Calculated properties

Task: estimate the r²SCAN-D4//ωB97X-D3(BJ) result for the gas-phase reaction HfCp2Cl2 + cyclo[NHSiH2NHSiH2] → Hf(cyclo[NSiH2NHSiH2])Cp2Cl + HCl (second reactant: a molecular model of a silazane ring of two Si; surface modeled: silicon nitride) (remark: not checked against measurements; a structure keeps a stray imaginary mode).
Answer: Δ_rH(298 K) 68.0 kJ mol⁻¹

Q: What does PBE0-D3(BJ)//ωB97X-D3(BJ) give for the protonolysis reaction Al(CH3)3 + HN(CH3)2 → Al(N(CH3)2)(CH3)2 + CH4 in the gas phase?
A: The Δ_rH(298 K) is -97.2 kJ mol⁻¹.

Q: What does r²SCAN-D4//ωB97X-D3(BJ) give for the gas-phase reaction MoO2Br2 + Si(OOH)(OSiH3)3 → MoO2(OOSi(OSiH3)3)Br + HBr (second reactant: a molecular model of a hydroperoxide; surface modeled: silica) (remark: not checked against measurements; the new group bends back onto the metal, which a surface may not allow)?
A: The Δ_rH(298 K) is -3.5 kJ mol⁻¹.

Task: estimate the CCSD(T)//PBE0-D3(BJ) result for the gas-phase reaction MoOF4 + SiH4 → Mo(O)HF3 + SiH3F (remark: not checked against measurements).
Answer: ΔH_rxn at 298 K -17.9 kJ mol⁻¹

Task: estimate the CCSD(T)//PBE0-D3(BJ) result for the gas-phase reaction Rh(hfac)(C2H4)2 + NH3 → Rh(NH2)(C2H4)2 + Hhfac (hfac: hexafluoroacetylacetonato) (remark: not checked against measurements).
Answer: ΔH_rxn at 298 K 193.6 kJ mol⁻¹

Task: estimate the ωB97M(2)//PBE0-D3(BJ) result for the gas-phase reaction Hf(NMe2)3(OEt) → HfH(NMe2)3 + MeCHO (remark: not checked against measurements).
Answer: ΔH_rxn at 298 K 228.2 kJ mol⁻¹

Q: What does CCSD(T)//ωB97X-D3(BJ) give for the gas-phase abstraction B(CH3)3 + H → B(CH2)(CH3)2 + H2?
A: The Δ_rH(298 K) is -34.5 kJ mol⁻¹.

Q: What does ωB97M-V//PBE0-D3(BJ) give for the gas-phase reaction Sc(MeCp)3 + NH3 → Sc(MeCp)2(NH2) + MeCpH (remark: not checked against measurements)?
A: The ΔH_rxn at 298 K is 15.9 kJ mol⁻¹, the Gibbs free energy of reaction at 298 K and 1 bar is -1 kJ mol⁻¹, the Gibbs free energy of reaction at 500 K and 1 bar is -14 kJ mol⁻¹ and the Gibbs free energy of reaction at 700 K and 1 bar is -28 kJ mol⁻¹.